At the r²SCAN+rVV10 with HSE06 band edges level, a Ba-on-Ge substitution (BaGe) in ordered GeSe0.25S0.75 in P-1 (ordered alloy, Wyckoff position 2i, coordinated by 3 S at a mean distance of 2.44 Å, growth conditions minimizing its formation energy, μ_Ba = -5.01 eV and μ_Ge = 0 eV referenced to the elemental phases) (remark: not checked against measurements) shows a formation energy in the 0 charge state with the Fermi level at the valence band maximum of 1.04 eV and a midgap formation energy of 1.04 eV.
At the r²SCAN with HSE06 band edges level, a Gd-on-Sc substitution (GdSc) in ordered Sc0.125Al0.875N in Cm (ordered alloy, at the chemical-potential limit that minimizes the defect formation energy, μ_Gd = -2.62 eV and μ_Sc = -3.33 eV referenced to the elements) (remark: the host itself is unstable; the chemical potentials are unsure; the guest's 4f shell is frozen; not checked against measurements) shows a formation energy in the 0 charge state with the Fermi level at the valence band maximum of 1.28 eV, a formation energy in the -1 charge state with the Fermi level at the valence band maximum of 6.84 eV, a formation energy in the -2 charge state with the Fermi level at the valence band maximum of 12.64 eV and a midgap formation energy of 1.28 eV.
At the r²SCAN+rVV10 with HSE06 band edges level, a F-on-Te substitution (FTe) in hexagonal MoTe2 (growth conditions chosen to minimise the dopant's formation energy, chemical potentials of -3.42 eV (F) and -0.35 eV (Te) referenced to the elements) (remark: not checked against measurements) shows a formation energy in the +1 charge state with the Fermi level at the valence band maximum of 1.18 eV, a formation energy in the 0 charge state with the Fermi level at the valence band maximum of 1.97 eV, a formation energy in the -1 charge state with the Fermi level at the valence band maximum of 3.29 eV and a midgap formation energy of 1.77 eV.
According to r²SCAN+rVV10 with HSE06 band edges, an Er-on-Mg substitution (ErMg) in ordered Mg0.5Zn0.5Se in P-4m2 (ordered alloy phase, chemical potential of erbium set to 0 eV and of magnesium to 0 eV, measured from their elemental values) (remark: the guest's 4f shell is frozen; not checked against measurements) has a formation energy in the +1 charge state with the Fermi level at the valence band maximum of -2.33 eV, a formation energy in the -1 charge state with the Fermi level at the valence band maximum of 3.78 eV and a midgap formation energy of -0.86 eV.
At the r²SCAN with HSE06 band edges level, a Ce-on-B substitution (CeB) in cubic BN (growth conditions chosen to minimise the dopant's formation energy, chemical potentials of -2.07 eV (Ce) and -1.16 eV (B) referenced to the elements) (remark: not converged with the cell's size; the defect may not keep this charge in a larger cell; not checked against measurements) shows a formation energy in the -1 charge state with the Fermi level at the valence band maximum of 20.76 eV.
According to r²SCAN with HSE06 band edges, an Ag-on-C substitution (AgC) in Si2CN4 in Aea2 (at chemical potentials of 0 eV (Ag) and 0 eV (C) with respect to the elemental reference phases) (remark: the host itself is unstable; the chemical potentials are unsure; not converged with the cell's size; an unsure finite-size correction; not checked against measurements) has a formation energy in the -3 charge state with the Fermi level at the valence band maximum of 15.96 eV.
At the DFT-HSE06 level, the Mg interstitial (Mg(i)) in orthorhombic Sb2Se3 (Δμ_i = 0 for all elements, relative to the elemental phases) (remark: a lower state may be missing; the guest may have taken a host atom's site; not checked against measurements) shows a formation energy in the 0 charge state with the Fermi level at the valence band maximum of -0.78 eV.
At the r²SCAN+rVV10 with HSE06 band edges level, a Zn-on-Ga substitution (ZnGa) in ordered Ga0.5Al0.5Sb in P-4m2 (ordered alloy, at the chemical-potential limit that minimizes the defect formation energy, μ_Zn = 0 eV and μ_Ga = -0.3 eV referenced to the elements) (remark: not checked against measurements) shows a formation energy in the -1 charge state with the Fermi level at the valence band maximum of 0.54 eV and a midgap formation energy of -0.01 eV.
At the r²SCAN with HSE06 band edges level, Bi substituting for Al in ordered In$_{0.5}$Al$_{0.5}$P in P$\bar{4}$m2 (under the most favourable growth conditions for the dopant, Δμ_Bi = 0 eV and Δμ_Al = -1.49 eV relative to the elemental phases) (remark: not checked against measurements) shows a formation energy in the +2 charge state with the Fermi level at the valence band maximum of 0.24 eV, a formation energy in the +1 charge state with the Fermi level at the valence band maximum of 0.56 eV, a formation energy in the 0 charge state with the Fermi level at the valence band maximum of 1.47 eV, a formation energy in the -1 charge state with the Fermi level at the valence band maximum of 3.76 eV, a formation energy in the -2 charge state with the Fermi level at the valence band maximum of 6.33 eV and a midgap formation energy of 1.47 eV.
According to r²SCAN with HSE06 band edges, the Ag interstitial (Ag(i)) in cuprite Cu2O (best-case growth conditions for incorporation, μ_Ag = 0 eV with the elemental standard state as zero) (remark: a lower state may be missing; not checked against measurements) has a formation energy in the +1 charge state with the Fermi level at the valence band maximum of 1.34 eV and a midgap formation energy of 2.35 eV.
According to r²SCAN with HSE06 band edges, the Fe interstitial (Fe(i)) in zircon-type HfSiO4 (best-case growth conditions for incorporation, μ_Fe = 0 eV with the elemental standard state as zero) (remark: a lower state may be missing; not checked against measurements) has a formation energy in the +2 charge state with the Fermi level at the valence band maximum of -3.26 eV, a formation energy in the +1 charge state with the Fermi level at the valence band maximum of 0.29 eV, a formation energy in the 0 charge state with the Fermi level at the valence band maximum of 5.45 eV, a formation energy in the -1 charge state with the Fermi level at the valence band maximum of 11.12 eV, a formation energy in the -2 charge state with the Fermi level at the valence band maximum of 16.93 eV and a midgap formation energy of 3.91 eV.
According to r²SCAN with HSE06 band edges, a Sc-on-Si substitution (ScSi) in zircon-type ZrSiO4 (growth conditions chosen to minimise the dopant's formation energy, chemical potentials of -8.01 eV (Sc) and -7.11 eV (Si) referenced to the elements) (remark: not converged with the cell's size; not checked against measurements) has a formation energy in the +2 charge state with the Fermi level at the valence band maximum of 1.72 eV, a formation energy in the -1 charge state with the Fermi level at the valence band maximum of 5.32 eV and a midgap formation energy of 2.09 eV.
At the r²SCAN with HSE06 band edges level, a Pd-on-Ga substitution (PdGa) in ordered Ga0.75Al0.25P in P-43m (ordered alloy, at the chemical-potential limit that minimizes the defect formation energy, μ_Pd = -0.74 eV and μ_Ga = -0.68 eV referenced to the elements) (remark: not converged with the cell's size; not checked against measurements) shows a formation energy in the +2 charge state with the Fermi level at the valence band maximum of 1.89 eV.
At the DFT-HSE06 level, a Rh-on-Sc substitution (RhSc) in cubic Sc2O3 in Ia-3 (site 8a, first shell 6 × O at 2.12 Å on average, μ_i = μ_i(elemental)) (remark: a hybrid suits this metal reservoir poorly; not checked against measurements) shows a formation energy in the -1 charge state with the Fermi level at the valence band maximum of 11.29 eV, a formation energy in the -2 charge state with the Fermi level at the valence band maximum of 15.70 eV and a formation energy in the -4 charge state with the Fermi level at the valence band maximum of 26.52 eV.
According to r²SCAN with HSE06 band edges + a hydrogenic model with r²SCAN's band mass, an Al-on-Mg substitution (AlMg) in ordered Mg0.25Zn0.75Se in P-43m (ordered alloy, at the chemical-potential limit that minimizes the defect formation energy, μ_Al = -0.07 eV and μ_Mg = -1.24 eV referenced to the elements) (remark: not checked against measurements) has a formation energy in the 0 charge state with the Fermi level at the valence band maximum of 0.73 eV.